## an adatom of Mo on free-standing monolayer 2H-MoTe2
HSE results
remark: a charge is only barely stable
highest accessible stable charge state q: 1 e
minimum stable charge state: -1 e

## amorphous 2:1:1 indium-gallium-zinc oxide, In atom (bonded to 6 O at 2.12 to 2.31 Å), quenched structure 6, no defects
LAK on r2SCAN geometries results
remark: such values missed their lab check, which had only other elements; a learned potential made the glass
¹¹⁵In nuclear quadrupole coupling constant (C_Q): 198 MHz

## α-cristobalite SiO2(101) with 4.9 single silanols per nm², surface O atom (bonded to Si, and to Zr of the adsorbate; 0.4 Å below the adsorbate-free surface's top heavy atom) beside the adsorbed product of the step Zr-O-H* + Hf(NMe2)4 → Zr-O-Hf(NMe2)3* + HNMe2 (earlier: ZrCl4 binds at O-H and loses Cl as HCl, then H2O replaces the grafted group's Cl with OH, releasing HCl (three times)), coverage 0.61 per nm²
HSE06 ΔSCF on r2SCAN+rVV10 geometries results
remark: its lab check passed, but had no case like this; the product may have lower forms
O 1s core ionization energy (relative to the vacuum level of the surface with no adsorbate, calibrated using one experimental peak): 536.88 eV
O 1s core-level shift with respect to the substrate line: -1.08 eV

## amorphous InGaZnO4 of low density (4.75 g/cm³), O atom (neighbours Ga at 1.85 Å (which has 4 O), Ga at 1.86 Å (4 O), Zn at 1.90 Å (3 O); 2.54 Å from the defect) at interstitial H (charge 0; as H on metal; nearest metals Zn at 1.7 Å, In at 2.6 Å, In at 2.8 Å, In at 3.0 Å and Ga at 3.2 Å)
HSE06 on r2SCAN geometries results
remark: a learned potential made the glass; the structure isn't a minimum in HSE06; this form is never the stable one in HSE06
N_s↑ − N_s↓ in the atom's PAW sphere: 0.003 electrons
p spin population ρ_p inside the atom's PAW sphere: 0.082 electrons

## the gas-phase ion-pair formation e⁻ + W(CF3)Cl5 → WCl5⁻ + CF3⁺ + e⁻
PBE0-D3(BJ)//ωB97X-D3(BJ) results
remark: not checked against measurements
thermochemical threshold E_th(0 K): 6.58 eV

## gaseous TeH(NCO), name: hydrido(isocyanato)tellurium
ωB97M-V//ωB97X-D3(BJ) results
Te(5p) character of the attached electron's orbital at the anion's equilibrium geometry: 70 %
N(2p) character of the attached electron's orbital at the anion's equilibrium geometry: 14 %
O(2p) character of the attached electron's orbital at the anion's equilibrium geometry: 6 %
RMS orbital radius of the additional electron in the relaxed negative ion: 2.1 angstrom

## o-ZrO2 (Pca21) with Ce on 12.5% of cation sites in a clustered arrangement, zero stress, Zr28Ce4O64 supercell, homogeneous polarization switching via the tetragonal phase
DFT-LDA results
remark: not checked against measurements
energy barrier for polarization reversal: 14.4 meV per formula unit
end-point energy difference of the switching path (final minus initial) at fixed dopant arrangement: 0.0 meV per formula unit
P_s along c (ΔP/2): 48.4 μC/cm²

## anatase polymorph of TiO2 with 1 Ti-site vacancy and substitution of 4 O by F per 16 formula units, most stable configuration found, fully relaxed cell, C2 symmetry
HSE06 on r2SCAN+rVV10 geometries results
remark: not checked against measurements
calculated E_gap: 3.72 eV